Computed values

Task: estimate the DFT (r2SCAN) result for the Cl-intercalated hcp Ru(0001) / hcp Ru(0001) junction at 12.3 Cl atoms per nm² (layers listed bottom to top, close-packed directions aligned) (remark: an idealized interface).
Answer: mean Bader charge of the interlayer's Cl atoms -0.48 e and shortest Cl-Ru distance 2.40 Å